Simulation summary

| Crystal | Theory | Remark | Result | expt. |
|---|---|---|---|---|
| In0.875Ga0.125As/GaAs0.25Sb0.75 on In0.375Al0.625As(001) | HSE06 + SOC | - | band offset CBM(second layer) − CBM(first layer) 0.829 eV; band offset VBM(first layer) − VBM(second layer) -0.535 eV; computed Eg(first layer) 0.376 eV; computed Eg(second layer) 0.670 eV | - |
| Ga0.3125In0.6875As/In0.1875Al0.8125As0.875Sb0.125 heterojunction on In0.75Al0.25As(001) | HSE06 + SOC | - | band offset CBM(second layer) − CBM(first layer) 0.951 eV; band offset VBM(first layer) − VBM(second layer) 0.155 eV; computed Eg(first layer) 0.405 eV; computed Eg(second layer) 1.51 eV | - |
| InAs/Al0.125Ga0.875As0.1875Sb0.8125 heterojunction on InP(001) | HSE06 + SOC | - | band offset CBM(second layer) − CBM(first layer) 0.971 eV; band offset VBM(first layer) − VBM(second layer) -0.486 eV; computed Eg(first layer) 0.319 eV; computed Eg(second layer) 0.803 eV | - |
| Ga0.75In0.25N/Ga0.875In0.125N heterojunction on GaN(10−10) | HSE06 + SOC | - | band offset CBM(second layer) − CBM(first layer) 0.285 eV; computed Eg(first layer) 2.43 eV; computed Eg(second layer) 2.77 eV | - |
| In0.1875Ga0.8125As0.625Sb0.375/AlSb0.5625As0.4375 heterojunction on InP(001) | HSE06 + SOC | - | band offset CBM(second layer) − CBM(first layer) 0.589 eV; band offset VBM(first layer) − VBM(second layer) 0.339 eV; computed Eg(first layer) 0.552 eV; computed Eg(second layer) 1.48 eV | - |
| KTaO3/YIn0.5Sc0.5O3 heterojunction on SrTiO3(001) | a dielectric-dependent hybrid + SOC | this method failed a lab check: barrier for electrons | band offset CBM(second layer) − CBM(first layer) 2.83 eV | - |
| AgNbO3/NaSbO3 heterojunction on AgNbO3(001) | a dielectric-dependent hybrid + SOC | this method failed a lab check: barrier for electrons | band offset CBM(second layer) − CBM(first layer) -0.570 eV | - |
| Ga0.625Al0.375N/Ga0.875In0.125N heterojunction on Al0.0625Ga0.9375N(0001) | HSE06 + SOC | - | band offset CBM(second layer) − CBM(first layer) -0.779 eV; computed Eg(first layer) 3.91 eV; computed Eg(second layer) 2.72 eV | - |
| InAs/In0.3125Ga0.6875As0.8125P0.1875 heterojunction on InP(001) | HSE06 + SOC | - | band offset CBM(second layer) − CBM(first layer) 0.287 eV; band offset VBM(first layer) − VBM(second layer) 0.112 eV; computed Eg(first layer) 0.319 eV; computed Eg(second layer) 0.717 eV | - |
| Ga0.125In0.875As/In0.6875Al0.3125As0.125P0.875 heterojunction on In0.75Al0.25As(001) | HSE06 + SOC | - | band offset CBM(second layer) − CBM(first layer) 0.808 eV; band offset VBM(first layer) − VBM(second layer) 0.365 eV; computed Eg(first layer) 0.353 eV; computed Eg(second layer) 1.53 eV | - |
| InAs/Al0.5625Ga0.4375As0.125Sb0.875 heterojunction on InP(001) | HSE06 + SOC | - | band offset CBM(second layer) − CBM(first layer) 1.11 eV; band offset VBM(first layer) − VBM(second layer) -0.393 eV; computed Eg(first layer) 0.319 eV; computed Eg(second layer) 1.03 eV | - |
| Al0.625Ga0.375N/Al0.875Ga0.125N on AlN(0001) | HSE06 + SOC | - | band offset CBM(second layer) − CBM(first layer) 0.390 eV; computed Eg(first layer) 4.69 eV; computed Eg(second layer) 5.33 eV | - |
| InSb0.0625As0.9375/GaSb0.875As0.125 heterojunction on InAs(001) | HSE06 + SOC | - | band offset CBM(second layer) − CBM(first layer) 0.729 eV; band offset VBM(first layer) − VBM(second layer) -0.454 eV; computed Eg(first layer) 0.212 eV; computed Eg(second layer) 0.487 eV | - |
| AlP/In0.0625Ga0.9375P0.75Sb0.25 on GaP(001) | HSE06 + SOC | - | band offset CBM(second layer) − CBM(first layer) 0.413 eV; band offset VBM(first layer) − VBM(second layer) -1.40 eV; computed Eg(first layer) 2.20 eV; computed Eg(second layer) 1.22 eV | - |
| Zn0.625Cd0.375Se/MgS0.875Se0.125 on Zn0.75Cd0.25Se(001) | HSE06 + SOC | - | band offset CBM(second layer) − CBM(first layer) 0.942 eV; band offset VBM(first layer) − VBM(second layer) 1.38 eV; computed Eg(first layer) 1.84 eV; computed Eg(second layer) 4.16 eV | - |
| β-Al0.5In0.25Ga1.25O3/β-Al0.75In0.25GaO3 on β-Al0.5In0.25Ga1.25O3(010) | a dielectric-dependent hybrid + SOC | - | band offset CBM(second layer) − CBM(first layer) 0.287 eV; computed Eg(first layer) 5.13 eV; computed Eg(second layer) 5.51 eV | - |
| ZnTe/MgTe0.375Se0.625 heterojunction on GaSb(110) | HSE06 + SOC | - | band offset CBM(second layer) − CBM(first layer) -0.135 eV; band offset VBM(first layer) − VBM(second layer) 1.03 eV; computed Eg(first layer) 1.95 eV; computed Eg(second layer) 2.84 eV | - |
| In0.3125Ga0.6875As0.25Sb0.75/In0.5625Al0.4375As0.4375Sb0.5625 heterojunction on GaSb(001) | HSE06 + SOC | - | band offset CBM(second layer) − CBM(first layer) 0.276 eV; band offset VBM(first layer) − VBM(second layer) 0.285 eV; computed Eg(first layer) 0.313 eV; computed Eg(second layer) 0.874 eV | - |
| β-In0.5Ga1.5O3/β-Al0.75In0.25GaO3 on β-In0.25Ga1.75O3(010) | a dielectric-dependent hybrid + SOC | - | band offset CBM(second layer) − CBM(first layer) 0.959 eV; computed Eg(first layer) 4.45 eV; computed Eg(second layer) 5.39 eV | - |
| In0.5625Al0.0625Ga0.375As/AlSb0.25As0.75 heterojunction on InP(001) | HSE06 + SOC | - | band offset CBM(second layer) − CBM(first layer) 0.678 eV; band offset VBM(first layer) − VBM(second layer) 0.130 eV; computed Eg(first layer) 0.691 eV; computed Eg(second layer) 1.50 eV | - |
| Ga0.5In0.5As/GaSb0.5As0.5 heterojunction on InP(001) | HSE06 + SOC | - | band offset CBM(second layer) − CBM(first layer) 0.447 eV; band offset VBM(first layer) − VBM(second layer) -0.357 eV; computed Eg(first layer) 0.652 eV; computed Eg(second layer) 0.741 eV | - |
| Ga0.125In0.875As/AlSb heterojunction on In0.75Al0.25As(001) | HSE06 + SOC | - | band offset CBM(second layer) − CBM(first layer) 1.20 eV; band offset VBM(first layer) − VBM(second layer) -0.306 eV; computed Eg(first layer) 0.353 eV; computed Eg(second layer) 1.24 eV | - |
| PbTiO3/CaGe0.5Sn0.5O3 heterojunction on LaAl0.5Ga0.5O3(001) | a dielectric-dependent hybrid + SOC | this method failed a lab check: barrier for electrons | band offset CBM(second layer) − CBM(first layer) 0.693 eV | - |
| Ge/Si heterojunction on Ge(001) | HSE06 + SOC | - | band offset CBM(second layer) − CBM(first layer) -0.769 eV; band offset VBM(first layer) − VBM(second layer) 0.522 eV; computed Eg(first layer) 0.716 eV; computed Eg(second layer) 0.469 eV | the interface of Si with Ge: conduction band offset 0.24 eV (in size, 298 K, n-Ge on p-Si heterojunction, capacitance-voltage), valence band offset 0.81 eV (Ge's edge is the higher, strained Ge on (001) Si) |